Relaxed structures from a DFT study of Mo on Si's site at the C core of the basal 90° Shockley partial in SiC (P63mc)

They can include metastable forms and reference structures, such as a clean host or a free molecule. Learned potentials proposed many of the starting structures, and made any amorphous part.

The defect in the dipole's cell (C448MoSi447, charge +1, net moment 1 μB), relaxed in r2SCAN:
896
Lattice="19.5527 -20.1928 -1.5565 17.7566 20.1928 1.5522 0 0 12.3107" pbc="T T T"
Si 9.003 -2.411 -0.18
C 8.894 -5.5 -0.052
C 17.578 -17.965 -0.022
Si 19.366 -17.34 -0.02
C 19.453 -15.448 -0.018
Si 15.937 -14.798 -0.016
Si 21.238 -14.818 -0.019
C 15.97 -12.908 -0.014
C 21.282 -12.917 -0.017
Si 14.205 -12.282 -0.013
Si 19.509 -12.286 -0.015
Si 24.847 -12.298 -0.02
C 14.206 -10.409 -0.012
C 19.521 -10.395 -0.012
C 24.864 -10.391 -0.014
Si 12.432 -9.803 -0.013
Si 17.743 -9.767 -0.011
Si 28.432 -9.755 -0.014
Si 23.082 -9.749 -0.013
C 12.418 -7.93 -0.017
C 17.723 -7.875 -0.007
C 23.076 -7.841 -0.009
C 28.443 -7.828 -0.009
Si 8.885 -7.357 -0.029
Si 14.177 -7.295 -0.009
Si 19.491 -7.24 -0.007
Si 24.858 -7.193 -0.008
Si 30.236 -7.203 -0.017
C 14.138 -5.418 -0.004
C 19.438 -5.351 -0.004
C 24.83 -5.283 -0.003
C 30.263 -5.287 -0.023
Si 10.658 -4.912 -0.015
Si 5.417 -4.803 -0.026
Si 15.88 -4.754 -0.001
Si 21.202 -4.704 -0.006
Si 32.085 -4.689 -0.015
Si 26.62 -4.615 0.031
C 10.673 -3.083 -0.006
C 5.506 -2.913 -0.026
C 15.774 -2.861 0.007
C 21.085 -2.81 -0.008
C 32.167 -2.784 -0.022
Si 13.99 -2.263 0.011
Si 3.791 -2.234 -0.01
Si 19.266 -2.198 0
Si 24.641 -2.114 0.013
Si 30.377 -2.108 -0.032
C 13.745 -0.373 0.043
C 3.998 -0.334 0.012
C 19.05 -0.313 0.003
C 36.013 -0.303 -0.016
C 26.564 -2.682 0.091
Si 11.921 0.205 0.082
Si 27.167 0.536 0.37
Mo 8.937 0.225 1.201
C 8.117 -2.98 1.414
Si 25.076 0.535 1.405
C 20.23 -17.977 1.521
Si 22.032 -17.354 1.522
C 22.115 -15.46 1.521
C 16.804 -15.434 1.521
Si 18.581 -14.807 1.52
Si 23.911 -14.838 1.519
C 13.325 -12.887 1.527
C 18.622 -12.912 1.522
C 23.951 -12.93 1.521
Si 16.855 -12.284 1.524
Si 22.174 -12.288 1.522
C 11.549 -10.417 1.528
C 16.861 -10.401 1.527
C 22.19 -10.39 1.526
C 27.539 -10.402 1.525
Si 9.773 -9.816 1.525
Si 15.086 -9.784 1.528
Si 20.407 -9.759 1.527
Si 25.759 -9.746 1.525
C 9.768 -7.949 1.515
C 15.066 -7.901 1.53
C 20.392 -7.86 1.531
C 25.763 -7.827 1.53
Si 11.538 -7.349 1.528
Si 16.827 -7.261 1.532
Si 22.167 -7.222 1.53
Si 27.55 -7.183 1.535
C 11.523 -5.491 1.531
C 6.273 -5.441 1.511
C 16.775 -5.374 1.537
C 22.119 -5.328 1.533
C 27.558 -5.265 1.546
Si 8.045 -4.868 1.472
Si 13.255 -4.809 1.536
Si 18.529 -4.727 1.535
Si 23.893 -4.673 1.534
Si 29.387 -4.654 1.531
C 2.902 -2.861 1.528
C 13.181 -2.918 1.549
C 18.411 -2.834 1.539
C 23.774 -2.779 1.537
C 29.457 -2.758 1.53
Si 11.41 -2.365 1.536
Si 6.41 -2.299 1.495
Si 16.609 -2.22 1.548
Si 21.938 -2.173 1.535
Si 33.121 -2.174 1.521
C 6.687 -0.428 1.518
C 1.349 -0.313 1.537
C 21.688 -0.292 1.533
C 33.363 -0.281 1.494
Si 3.151 0.312 1.542
Si 19.889 0.328 1.545
Si 35.163 0.336 1.515
Si 29.926 0.393 1.52
C 3.346 2.203 1.534
C 8.85 2.193 1.478
C 19.719 2.221 1.546
Si 10.745 2.743 1.54
Si 5.16 2.818 1.527
Si 21.464 2.865 1.542
Si 31.856 2.891 1.539
C 10.664 4.646 1.541
C 5.239 4.712 1.53
C 16.059 4.708 1.547
C 21.391 4.75 1.547
C 31.919 4.777 1.539
Si 7.041 5.33 1.519
Si 12.46 5.309 1.546
Si 17.832 5.354 1.545
Si 28.423 5.454 1.547
C 7.073 7.242 1.531
C 12.435 7.22 1.544
C 17.793 7.25 1.544
C 23.115 7.283 1.548
C 28.423 7.318 1.542
Si 10.651 7.859 1.542
Si 16.009 7.868 1.545
Si 21.339 7.888 1.545
Si 26.649 7.911 1.549
C 10.657 9.774 1.543
C 16.006 9.764 1.544
C 21.329 9.768 1.542
C 26.643 9.773 1.54
Si 14.229 10.402 1.544
Si 19.559 10.398 1.542
Si 24.868 10.381 1.54
C 14.254 12.309 1.545
C 19.576 12.29 1.541
C 24.868 12.252 1.535
Si 16.043 12.93 1.544
Si 21.351 12.903 1.538
C 16.101 14.825 1.544
C 21.398 14.788 1.536
Si 17.897 15.452 1.542
C 18.013 17.349 1.544
Si 16.26 17.995 1.543
Si 27.662 -2.092 1.606
C 11.084 -0.498 1.595
C 16.376 -0.334 1.564
Si 14.55 0.277 1.591
C 14.368 2.17 1.56
C 30.081 2.286 1.555
C 24.907 2.386 1.552
Si 16.146 2.818 1.552
Si 26.659 2.99 1.602
C 26.661 4.845 1.573
Si 23.143 5.403 1.552
C 28.156 -0.24 1.735
C 8.854 -0.608 2.88
Si 8.887 -7.351 3.05
C 8.893 -5.485 3.033
C 5.535 -2.904 3.047
Si 8.917 -2.471 3.002
Si 24.682 -2.118 3.045
C 24.406 -0.236 3.002
C 30.821 -0.25 3.011
Si 32.564 0.36 3.046
Si 7.887 2.786 3.045
C 17.573 -17.964 3.057
Si 19.362 -17.338 3.057
C 19.449 -15.446 3.059
Si 15.947 -14.784 3.061
Si 21.235 -14.816 3.058
C 15.976 -12.9 3.064
C 21.28 -12.916 3.06
Si 14.208 -12.284 3.067
Si 19.508 -12.286 3.062
Si 24.848 -12.298 3.059
C 14.208 -10.411 3.068
C 19.52 -10.395 3.066
C 24.865 -10.39 3.064
Si 12.434 -9.807 3.067
Si 17.741 -9.769 3.067
Si 28.433 -9.753 3.066
Si 23.082 -9.749 3.065
C 12.423 -7.94 3.065
C 17.721 -7.876 3.07
C 23.076 -7.84 3.068
C 28.443 -7.827 3.074
Si 14.178 -7.296 3.069
Si 19.49 -7.241 3.07
Si 24.859 -7.194 3.069
Si 30.237 -7.202 3.075
C 14.14 -5.418 3.073
C 19.436 -5.352 3.074
C 24.833 -5.286 3.07
C 30.265 -5.287 3.082
Si 10.654 -4.89 3.067
Si 5.428 -4.798 3.054
Si 15.879 -4.753 3.077
Si 21.2 -4.706 3.072
Si 32.091 -4.696 3.071
Si 26.623 -4.618 3.075
C 10.651 -3.019 3.087
C 15.771 -2.858 3.085
C 21.078 -2.814 3.073
C 32.186 -2.802 3.073
C 26.572 -2.686 3.077
Si 13.981 -2.26 3.096
Si 3.809 -2.234 3.059
Si 19.262 -2.199 3.078
Si 30.415 -2.112 3.066
C 13.667 -0.377 3.143
C 4.025 -0.334 3.067
C 19.038 -0.315 3.076
C 36.006 -0.301 3.065
Si 0.506 0.325 3.079
Si 5.843 0.268 3.061
Si 17.238 0.309 3.09
Si 22.55 0.361 3.051
C 11.634 2.097 3.101
C 6.062 2.162 3.055
C 17.062 2.202 3.087
C 22.349 2.247 3.083
C 32.709 2.253 3.071
C 27.524 2.375 3.147
Si 13.442 2.772 3.099
Si 18.819 2.843 3.083
Si 24.067 2.929 3.102
Si 34.482 2.87 3.068
Si 29.274 2.996 3.09
C 7.938 4.679 3.054
C 13.364 4.672 3.087
C 18.734 4.73 3.083
C 24.026 4.801 3.101
C 29.297 4.848 3.081
Si 9.751 5.291 3.08
Si 15.15 5.331 3.086
Si 20.496 5.374 3.084
Si 25.779 5.442 3.107
Si 31.068 5.432 3.078
C 9.755 7.213 3.08
C 15.116 7.235 3.084
C 20.459 7.263 3.083
C 25.767 7.309 3.091
Si 7.974 7.875 3.075
Si 13.33 7.86 3.084
Si 18.68 7.879 3.082
Si 23.992 7.903 3.086
Si 29.309 7.912 3.082
C 13.33 9.766 3.083
C 18.672 9.767 3.081
C 23.983 9.771 3.08
Si 11.553 10.422 3.082
Si 16.899 10.4 3.082
Si 22.213 10.394 3.08
C 11.57 12.345 3.084
C 16.923 12.299 3.082
C 22.224 12.278 3.077
Si 18.704 12.921 3.08
Si 23.997 12.874 3.072
Si 13.369 12.952 3.082
C 18.762 14.812 3.08
C 13.416 14.852 3.082
Si 20.547 15.434 3.077
Si 15.226 15.468 3.082
C 15.334 17.366 3.081
Si 18.919 17.983 3.083
Si 11.766 0.187 3.198
Si 27.874 0.563 3.441
C 8.086 -3.029 4.545
Si 8.427 0.257 4.473
Si 29.969 0.538 4.469
C 8.792 2.111 4.546
C 20.229 -17.976 4.592
Si 22.03 -17.353 4.594
C 22.113 -15.459 4.594
C 16.802 -15.436 4.599
Si 18.579 -14.808 4.599
Si 23.909 -14.837 4.592
C 13.322 -12.894 4.606
C 18.621 -12.913 4.601
C 23.949 -12.929 4.596
Si 16.855 -12.284 4.604
Si 22.173 -12.288 4.599
C 11.55 -10.418 4.606
C 16.86 -10.4 4.607
C 22.19 -10.389 4.603
C 27.538 -10.402 4.602
Si 9.774 -9.818 4.601
Si 15.086 -9.782 4.607
Si 20.408 -9.758 4.605
Si 25.759 -9.745 4.603
C 9.77 -7.953 4.589
C 15.066 -7.898 4.609
C 20.393 -7.858 4.608
C 25.762 -7.824 4.608
Si 11.538 -7.347 4.601
Si 16.827 -7.26 4.61
Si 22.17 -7.219 4.608
Si 27.545 -7.173 4.613
C 6.266 -5.457 4.591
C 11.525 -5.487 4.604
C 16.775 -5.375 4.614
C 22.126 -5.323 4.61
C 27.536 -5.241 4.625
Si 8.035 -4.891 4.58
Si 13.262 -4.815 4.617
Si 18.529 -4.727 4.613
Si 23.904 -4.666 4.607
Si 29.341 -4.602 4.607
C 2.911 -2.856 4.601
C 13.201 -2.931 4.633
C 18.411 -2.834 4.617
C 23.808 -2.764 4.6
C 29.339 -2.63 4.602
Si 6.41 -2.295 4.592
Si 16.613 -2.221 4.623
Si 21.949 -2.171 4.605
Si 33.132 -2.174 4.602
C 6.653 -0.389 4.62
C 1.381 -0.313 4.617
C 16.393 -0.335 4.627
C 21.688 -0.292 4.582
C 33.364 -0.283 4.6
Si 3.205 0.306 4.631
Si 14.582 0.281 4.645
Si 19.887 0.328 4.605
Si 35.161 0.338 4.606
Si 25.115 0.387 4.6
C 3.366 2.196 4.618
C 14.386 2.174 4.631
C 19.714 2.22 4.62
C 24.954 2.285 4.633
C 30.138 2.388 4.618
Si 10.684 2.698 4.623
Si 5.188 2.796 4.62
Si 16.155 2.822 4.626
Si 21.457 2.865 4.619
Si 31.889 2.934 4.612
C 10.651 4.625 4.621
C 5.249 4.699 4.614
C 16.064 4.711 4.624
C 21.388 4.751 4.622
C 26.659 4.832 4.649
C 31.938 4.806 4.615
Si 7.049 5.324 4.609
Si 12.45 5.299 4.625
Si 17.835 5.356 4.622
Si 23.136 5.416 4.628
Si 28.423 5.443 4.63
C 7.074 7.239 4.613
C 12.433 7.216 4.622
C 17.795 7.251 4.621
C 23.112 7.291 4.624
C 28.424 7.311 4.623
Si 10.652 7.861 4.62
Si 16.011 7.87 4.621
Si 21.337 7.891 4.622
Si 26.649 7.91 4.627
C 10.657 9.776 4.621
C 16.007 9.765 4.62
C 21.328 9.77 4.619
C 26.643 9.771 4.618
Si 14.23 10.405 4.621
Si 19.559 10.4 4.619
Si 24.869 10.382 4.617
C 14.254 12.312 4.621
C 19.578 12.292 4.618
C 24.87 12.256 4.611
Si 16.044 12.932 4.62
Si 21.354 12.905 4.616
C 16.102 14.826 4.62
C 21.406 14.793 4.613
Si 17.898 15.454 4.619
C 18.013 17.352 4.621
Si 16.259 17.996 4.621
Si 11.44 -2.395 4.66
Si 27.379 -2.063 4.673
Si 26.665 2.971 4.675
C 26.891 -0.232 4.798
C 11.021 -0.561 4.88
C 9.509 -0.565 5.651
Si 8.991 -2.402 6.026
C 17.576 -17.965 6.13
Si 19.363 -17.339 6.131
C 19.45 -15.447 6.135
Si 15.936 -14.798 6.139
Si 21.235 -14.817 6.134
C 15.97 -12.908 6.141
C 21.28 -12.916 6.137
Si 14.205 -12.282 6.143
Si 19.508 -12.285 6.14
Si 24.848 -12.298 6.134
C 14.207 -10.409 6.144
C 19.52 -10.394 6.143
C 24.864 -10.39 6.14
Si 12.432 -9.804 6.146
Si 17.742 -9.767 6.145
Si 28.433 -9.753 6.141
Si 23.082 -9.749 6.142
C 12.419 -7.932 6.146
C 17.723 -7.875 6.148
C 23.076 -7.84 6.146
C 28.444 -7.827 6.147
Si 8.889 -7.368 6.128
Si 19.491 -7.24 6.148
Si 24.858 -7.193 6.147
Si 30.237 -7.202 6.138
C 8.901 -5.519 6.109
C 30.264 -5.287 6.133
Si 5.418 -4.809 6.128
Si 21.203 -4.704 6.148
Si 32.085 -4.688 6.14
C 5.511 -2.916 6.118
C 21.085 -2.81 6.146
C 32.167 -2.784 6.133
Si 3.804 -2.235 6.146
Si 30.377 -2.108 6.123
C 24.229 -0.26 6.105
C 36.019 -0.303 6.135
C 30.643 -0.217 6.075
Si 0.507 0.325 6.145
Si 22.485 0.351 6.131
Si 32.496 0.37 6.117
C 32.696 2.255 6.149
Si 7.946 2.749 6.127
Si 34.477 2.867 6.149
C 7.952 4.661 6.141
Si 14.177 -7.294 6.15
C 14.139 -5.416 6.157
C 19.438 -5.351 6.151
C 24.83 -5.282 6.153
Si 10.657 -4.909 6.152
Si 15.882 -4.754 6.157
Si 26.62 -4.615 6.186
C 10.667 -3.075 6.173
C 15.783 -2.862 6.166
C 26.564 -2.682 6.246
Si 14.004 -2.262 6.175
Si 19.267 -2.198 6.153
Si 24.641 -2.114 6.168
C 13.789 -0.372 6.195
C 4.079 -0.34 6.191
C 19.05 -0.313 6.155
Si 5.949 0.251 6.238
Si 17.236 0.309 6.17
C 6.098 2.148 6.17
C 11.684 2.117 6.158
C 17.06 2.202 6.168
C 22.34 2.246 6.154
C 27.511 2.353 6.226
Si 13.463 2.794 6.165
Si 18.82 2.84 6.162
Si 24.061 2.933 6.155
Si 29.265 2.944 6.173
C 13.377 4.687 6.163
C 18.735 4.728 6.162
C 24.023 4.802 6.159
C 29.29 4.816 6.167
Si 9.757 5.294 6.157
Si 15.157 5.339 6.162
Si 20.496 5.373 6.162
Si 25.779 5.44 6.181
Si 31.061 5.42 6.157
C 9.756 7.217 6.157
C 15.121 7.24 6.16
C 20.46 7.263 6.161
C 25.766 7.308 6.168
Si 7.975 7.876 6.153
Si 13.333 7.862 6.159
Si 18.681 7.879 6.16
Si 23.991 7.901 6.163
Si 29.309 7.912 6.16
C 13.333 9.766 6.159
C 18.672 9.767 6.158
C 23.983 9.77 6.157
Si 11.556 10.418 6.16
Si 16.899 10.4 6.159
Si 22.211 10.391 6.157
C 11.576 12.334 6.162
C 16.923 12.3 6.159
C 22.221 12.273 6.154
Si 13.372 12.95 6.162
Si 18.705 12.922 6.157
Si 23.994 12.865 6.15
C 13.422 14.849 6.163
C 18.764 14.814 6.156
Si 20.55 15.437 6.153
Si 15.23 15.467 6.16
C 15.341 17.365 6.16
Si 18.926 17.983 6.158
Si 12.003 0.222 6.25
Si 27.167 0.536 6.526
Si 9.442 0.206 7.422
C 8.078 -3.041 7.544
Si 8.035 -4.891 7.625
C 33.363 -0.282 7.647
Si 25.075 0.535 7.56
C 8.968 2.099 7.597
C 20.224 -17.977 7.671
Si 22.025 -17.353 7.668
C 22.112 -15.458 7.671
C 16.804 -15.434 7.676
Si 18.58 -14.808 7.675
Si 23.907 -14.835 7.665
C 13.325 -12.888 7.682
C 18.622 -12.912 7.678
C 23.948 -12.928 7.672
Si 16.855 -12.284 7.679
Si 22.173 -12.287 7.676
C 11.55 -10.419 7.685
C 16.861 -10.401 7.682
C 22.189 -10.389 7.681
C 27.539 -10.401 7.679
Si 9.774 -9.817 7.683
Si 15.086 -9.784 7.684
Si 20.407 -9.759 7.682
Si 25.759 -9.746 7.68
C 9.77 -7.952 7.674
C 15.068 -7.901 7.686
C 20.392 -7.86 7.686
C 25.763 -7.827 7.685
Si 11.537 -7.34 7.689
Si 16.828 -7.261 7.688
Si 22.167 -7.222 7.686
Si 27.55 -7.183 7.69
C 6.261 -5.457 7.668
C 11.52 -5.479 7.697
C 16.778 -5.375 7.693
C 22.119 -5.328 7.688
C 27.558 -5.265 7.702
Si 13.252 -4.799 7.695
Si 18.531 -4.727 7.691
Si 23.893 -4.673 7.69
Si 29.387 -4.654 7.686
C 2.899 -2.866 7.677
C 13.181 -2.906 7.711
C 18.417 -2.834 7.695
C 23.774 -2.779 7.692
C 29.456 -2.758 7.685
Si 6.382 -2.36 7.672
Si 11.415 -2.323 7.704
Si 16.619 -2.22 7.705
Si 21.937 -2.174 7.69
Si 33.121 -2.174 7.675
C 1.352 -0.314 7.683
C 16.393 -0.334 7.721
C 21.687 -0.292 7.688
Si 3.156 0.308 7.691
Si 14.579 0.282 7.749
Si 19.887 0.328 7.7
Si 35.162 0.336 7.665
Si 29.926 0.393 7.676
C 3.349 2.2 7.686
C 14.377 2.175 7.716
C 19.718 2.22 7.701
C 30.081 2.286 7.71
C 24.906 2.386 7.707
Si 5.171 2.807 7.683
Si 10.753 2.763 7.69
Si 16.15 2.821 7.708
Si 21.464 2.865 7.698
Si 31.855 2.891 7.694
C 5.242 4.707 7.684
C 10.685 4.663 7.696
C 16.063 4.712 7.703
C 21.39 4.75 7.702
C 26.661 4.845 7.729
C 31.919 4.776 7.695
Si 7.047 5.323 7.672
Si 12.468 5.319 7.702
Si 17.835 5.356 7.701
Si 23.143 5.403 7.707
Si 28.423 5.453 7.702
C 7.073 7.24 7.687
C 12.441 7.228 7.7
C 17.795 7.251 7.699
C 23.115 7.283 7.703
C 28.424 7.318 7.698
Si 10.654 7.86 7.697
Si 16.011 7.871 7.7
Si 21.339 7.887 7.7
Si 26.649 7.911 7.704
C 10.657 9.776 7.699
C 16.007 9.765 7.699
C 21.329 9.767 7.696
C 26.643 9.772 7.696
Si 14.23 10.404 7.699
Si 19.558 10.397 7.697
Si 24.867 10.38 7.695
C 24.868 12.249 7.689
C 14.254 12.31 7.7
C 19.576 12.29 7.696
Si 16.044 12.931 7.698
Si 21.351 12.901 7.693
C 16.102 14.825 7.698
C 21.398 14.787 7.69
Si 17.898 15.452 7.695
C 18.015 17.349 7.695
Si 16.263 17.995 7.696
Si 27.662 -2.092 7.761
C 11.185 -0.428 7.781
Si 26.659 2.989 7.757
C 6.761 -0.52 7.877
C 28.155 -0.24 7.89
C 8.276 -0.536 8.628
Si 8.816 -2.367 9.081
Si 7.928 2.73 9.136
C 17.573 -17.965 9.212
Si 19.361 -17.34 9.211
C 19.449 -15.447 9.213
Si 15.947 -14.785 9.217
Si 21.234 -14.816 9.212
C 15.977 -12.901 9.22
C 21.28 -12.916 9.215
Si 14.208 -12.284 9.222
Si 19.508 -12.286 9.218
Si 24.848 -12.299 9.211
C 14.208 -10.411 9.223
C 19.52 -10.395 9.221
C 24.865 -10.391 9.218
Si 12.434 -9.806 9.222
Si 17.742 -9.769 9.223
Si 28.433 -9.754 9.221
Si 23.082 -9.75 9.22
C 12.424 -7.938 9.22
C 17.722 -7.876 9.226
C 23.077 -7.841 9.224
C 28.443 -7.827 9.23
Si 8.886 -7.351 9.206
Si 14.179 -7.295 9.223
Si 19.49 -7.241 9.226
Si 24.859 -7.194 9.224
Si 30.237 -7.203 9.23
C 8.884 -5.489 9.186
C 14.142 -5.417 9.226
C 19.437 -5.352 9.23
C 24.832 -5.286 9.225
C 30.266 -5.287 9.238
Si 5.412 -4.818 9.214
Si 10.626 -4.849 9.213
Si 15.882 -4.753 9.232
Si 21.201 -4.706 9.228
Si 32.091 -4.696 9.226
Si 26.623 -4.618 9.231
C 10.581 -2.953 9.224
C 5.501 -2.937 9.215
C 15.78 -2.858 9.24
C 21.08 -2.815 9.229
C 32.187 -2.802 9.228
C 26.572 -2.686 9.233
Si 3.788 -2.245 9.217
Si 19.265 -2.199 9.235
Si 24.681 -2.118 9.2
Si 30.415 -2.112 9.221
C 3.97 -0.344 9.232
C 19.04 -0.316 9.235
C 36 -0.302 9.215
C 24.405 -0.236 9.157
C 30.821 -0.25 9.165
Si 0.496 0.324 9.223
Si 22.549 0.361 9.207
Si 32.565 0.359 9.2
C 6.058 2.141 9.204
C 17.062 2.203 9.246
C 22.349 2.247 9.239
C 32.709 2.253 9.226
Si 18.82 2.843 9.239
Si 34.482 2.869 9.223
Si 29.274 2.996 9.246
C 7.946 4.649 9.19
C 13.371 4.68 9.243
C 18.735 4.73 9.239
C 29.297 4.848 9.236
Si 9.753 5.287 9.227
Si 15.154 5.336 9.242
Si 20.496 5.374 9.24
Si 31.068 5.431 9.234
C 9.754 7.212 9.235
C 15.119 7.238 9.239
C 20.46 7.263 9.238
C 25.767 7.309 9.247
Si 7.975 7.875 9.227
Si 13.332 7.862 9.24
Si 18.681 7.879 9.238
Si 23.991 7.902 9.242
Si 29.309 7.91 9.238
C 13.331 9.768 9.24
C 18.672 9.766 9.236
C 23.983 9.769 9.235
Si 11.554 10.422 9.238
Si 16.899 10.4 9.237
Si 22.211 10.39 9.235
C 11.57 12.345 9.24
C 16.922 12.298 9.237
C 22.219 12.271 9.232
Si 18.703 12.919 9.235
Si 23.992 12.865 9.227
Si 13.369 12.952 9.238
C 18.76 14.81 9.234
C 13.416 14.852 9.237
Si 20.545 15.429 9.23
Si 15.227 15.468 9.236
C 15.334 17.366 9.233
Si 18.918 17.981 9.233
Si 13.995 -2.256 9.251
C 13.714 -0.372 9.308
Si 5.759 0.248 9.254
Si 17.242 0.31 9.251
C 11.658 2.114 9.262
C 27.524 2.375 9.303
Si 13.451 2.783 9.257
Si 24.066 2.929 9.257
C 24.026 4.801 9.257
Si 25.779 5.442 9.262
Si 11.853 0.211 9.357
Si 27.874 0.563 9.597
Si 8.321 0.208 10.429
Si 29.97 0.538 10.624
C 20.227 -17.977 10.749
Si 22.026 -17.351 10.748
C 22.114 -15.458 10.749
Si 23.908 -14.835 10.744
C 23.95 -12.928 10.75
C 9.768 -7.949 10.746
Si 11.535 -7.338 10.748
C 6.26 -5.46 10.75
C 11.517 -5.474 10.743
Si 8.023 -4.876 10.717
C 8.056 -3.011 10.668
Si 6.374 -2.296 10.749
C 21.689 -0.292 10.738
C 8.774 2.082 10.684
Si 5.168 2.809 10.748
Si 7.046 5.317 10.738
C 16.803 -15.436 10.755
Si 18.58 -14.809 10.755
C 13.321 -12.894 10.761
C 18.622 -12.913 10.757
Si 16.855 -12.284 10.759
Si 22.173 -12.288 10.754
C 11.549 -10.417 10.76
C 16.861 -10.401 10.762
C 22.19 -10.389 10.758
C 27.538 -10.404 10.756
Si 9.774 -9.815 10.757
Si 15.086 -9.782 10.761
Si 20.408 -9.758 10.76
Si 25.759 -9.746 10.758
C 15.067 -7.899 10.763
C 20.394 -7.858 10.764
C 25.761 -7.825 10.763
Si 16.827 -7.26 10.765
Si 22.17 -7.219 10.763
Si 27.545 -7.174 10.768
C 16.776 -5.375 10.77
C 22.126 -5.323 10.766
C 27.536 -5.241 10.78
Si 13.26 -4.814 10.764
Si 18.529 -4.727 10.769
Si 23.904 -4.666 10.763
Si 29.341 -4.603 10.763
C 2.897 -2.863 10.76
C 13.197 -2.934 10.774
C 18.412 -2.834 10.774
C 23.809 -2.764 10.755
C 29.339 -2.63 10.758
Si 11.437 -2.394 10.782
Si 16.615 -2.22 10.781
Si 21.949 -2.171 10.761
Si 33.131 -2.175 10.758
Si 27.379 -2.063 10.828
C 6.572 -0.396 10.792
C 1.344 -0.315 10.769
C 16.397 -0.334 10.793
C 33.363 -0.283 10.755
Si 3.145 0.308 10.774
Si 14.587 0.283 10.814
Si 19.888 0.328 10.763
Si 35.16 0.337 10.761
Si 25.115 0.387 10.756
C 3.348 2.199 10.763
C 14.386 2.175 10.793
C 19.714 2.22 10.777
C 24.954 2.285 10.788
C 30.139 2.388 10.774
Si 10.672 2.688 10.767
Si 16.155 2.823 10.786
Si 21.458 2.865 10.775
Si 31.889 2.933 10.768
Si 26.665 2.971 10.83
C 10.644 4.619 10.774
C 5.242 4.706 10.757
C 16.064 4.712 10.781
C 21.388 4.751 10.778
C 26.659 4.831 10.804
C 31.939 4.805 10.771
Si 12.447 5.296 10.777
Si 17.836 5.356 10.779
Si 23.136 5.416 10.783
Si 28.423 5.443 10.785
C 7.074 7.235 10.761
C 12.431 7.214 10.777
C 17.795 7.251 10.777
C 23.112 7.291 10.78
C 28.423 7.311 10.779
Si 10.65 7.859 10.773
Si 16.011 7.87 10.778
Si 21.337 7.89 10.778
Si 26.649 7.909 10.783
C 10.656 9.775 10.776
C 16.006 9.765 10.777
C 21.327 9.768 10.775
C 26.643 9.771 10.774
Si 14.23 10.405 10.777
Si 19.557 10.397 10.775
Si 24.868 10.381 10.773
C 14.253 12.312 10.777
C 19.573 12.288 10.774
C 24.869 12.253 10.767
Si 16.043 12.931 10.776
Si 21.348 12.898 10.771
C 16.1 14.826 10.775
C 21.393 14.781 10.769
Si 17.896 15.452 10.773
C 18.01 17.351 10.773
Si 16.256 17.995 10.773
C 11.032 -0.565 10.963
C 26.891 -0.232 10.953
C 9.531 -0.606 11.575
C 30.644 -0.217 12.231
Si 7.873 2.771 12.221
C 24.23 -0.26 12.26
Si 0.498 0.325 12.307
Si 5.823 0.278 12.316
Si 17.236 0.309 12.331
Si 22.486 0.351 12.287
Si 32.498 0.37 12.274
C 11.654 2.104 12.318
C 6.046 2.169 12.298
C 17.06 2.202 12.326
C 22.341 2.246 12.31
C 32.698 2.254 12.305
Si 13.45 2.783 12.321
Si 18.82 2.84 12.319
Si 24.061 2.933 12.311
Si 29.265 2.944 12.328
Si 34.479 2.866 12.305
C 7.938 4.669 12.283
C 13.368 4.678 12.318
C 18.735 4.728 12.318
C 24.023 4.802 12.315
C 29.291 4.816 12.322
Si 9.749 5.288 12.304
Si 15.152 5.334 12.317
Si 20.496 5.373 12.318
Si 25.779 5.44 12.336
Si 31.061 5.42 12.312
C 9.753 7.212 12.312
C 15.117 7.236 12.316
C 20.46 7.263 12.317
C 25.766 7.307 12.323
Si 7.974 7.873 12.305
Si 13.33 7.858 12.314
Si 18.68 7.878 12.317
Si 23.991 7.902 12.319
Si 29.308 7.913 12.315
C 13.332 9.763 12.315
C 18.672 9.766 12.315
C 23.983 9.77 12.313
Si 11.555 10.417 12.315
Si 16.898 10.399 12.315
Si 22.211 10.39 12.313
C 11.576 12.333 12.318
C 16.921 12.298 12.315
C 22.219 12.272 12.31
Si 13.372 12.949 12.318
Si 18.702 12.92 12.313
Si 23.992 12.864 12.307
C 13.422 14.848 12.319
C 18.759 14.811 12.312
Si 20.543 15.431 12.309
Si 15.229 15.467 12.315
C 15.341 17.365 12.316
Si 18.914 17.981 12.315
C 27.511 2.353 12.382
